We ran PET-OMat-S (machine-learned potential) on AgZn₂AlO₄ (space group No. 121) and found that its lowest optical phonon at the zone centre (negative if imaginary) is 69.25 cm⁻¹. We ran HSE on L12 PtPd3 (space group Pm-3m) (-3% biaxial strain in the (001) plane, other dimensions held) and found that its lowest optical phonon at the zone centre (negative if imaginary) is 149.8 cm⁻¹. We ran r²SCAN on CdPtSn₂O₆ (space group No. 65) and found that its lowest optical phonon at the zone centre (negative if imaginary) is 63.52 cm⁻¹. We ran HSE on KTaO₃ (space group No. 221) (+2.4% shear strain between [001] and [110]) and found that its lowest optical phonon at the zone centre (negative if imaginary) is -52.93 cm⁻¹. When K2InGaS4 (space group I-4) is calculated with optB88-vdW, the lowest optical phonon at the zone centre (negative if imaginary) is 63.10 cm⁻¹. When Li₂InRhO₄ (space group No. 10) is calculated with r²SCAN, the lowest optical phonon at the zone centre (negative if imaginary) is 30.43 cm⁻¹, the mean electronic relative permittivity is 4.833 and the long-wavelength refractive index (mean over directions) is 2.198. We ran rVV10 on LaSc2F3At6 (space group Cm) and found that its lowest optical phonon at the zone centre (negative if imaginary) is 44.18 cm⁻¹. When CaLa₂Te₃ (space group No. 164) is calculated with HSE, the lowest optical phonon at the zone centre (negative if imaginary) is 71.76 cm⁻¹.